Simulation summary

According to r2SCAN, V2CoPd [P4/mmm] has a Bader partial charge averaged over V sites of 0.88 e, a Bader partial charge averaged over Co sites of -0.87 e and a Bader partial charge averaged over Pd sites of -0.89 e.
At the r2SCAN level, TaIr3In2 [P4/mmm] shows a Bader partial charge averaged over Ta sites of 1.53 e, a Bader partial charge averaged over Ir sites of -1.05 e and a Bader partial charge averaged over In sites of 0.81 e.
At the r2SCAN level, SrScAg2 [P4/mmm] shows an occupation n_3d per Sc atom of 1.9, a band center ε_3d − E_F of occupied Sc states of -1.61 eV, an occupation n_4d per Ag atom of 9.8 and a band center ε_4d − E_F of occupied Ag states of -5.17 eV.
At the r2SCAN level, Ca2Ru2Ga2C [C2/m] (remark: metallic, and in good metals electrons carry most of the heat) shows a ratio of bulk to shear moduli (K/G) of 2.02, a speed of sound (longitudinal) of 4.74 km s⁻¹, a S-wave velocity V_S of 2.59 km s⁻¹, an average sound velocity of 2.89 km s⁻¹, a Debye temperature (Θ_D) of 325 K and a theoretical minimum κ_L of 0.79 W/(m K).
According to r²SCAN+U+rVV10, TlAg2MoBr8 [P-1] has a ΔH_f of -0.63 eV atom⁻¹.
According to r2SCAN, Ti2VPt [P42/mmc] has a hyperbolic bandwidth of 0.00 eV and an interband ε_2 averaged over 800–2500 nm of 54.
According to r2SCAN, Nb8Pd [I4/mmm] has a L* of 83, a CIELAB a* (+ red, − green) of 0.00, a CIE 1976 b* coordinate of 5 and a metric chroma C*_ab of 5.
According to r²SCAN+rVV10, Sn5TeSe5 [C2/m] has a L* of 80, a CIELAB a* (+ red, − green) of -4, a CIE 1976 b* coordinate of 0.00 and a metric chroma C*_ab of 4.